## Ir5Al4Ge in P4/mmm, uniaxial [110] strain of +1%
HSE06 results
remark: doubtful
average DOS within approximately ±0.2 eV of the Fermi level: 0.191 states/eV per atom

## LaHg3Al in I4mm, +0.5% isotropic strain within the (001) plane
LDA results
average DOS within approximately ±0.2 eV of the Fermi level: 0.395 states/eV per atom
strain energy: 0.286 meV per atom
avg. in-plane stress (+ = tension): 0.453 GPa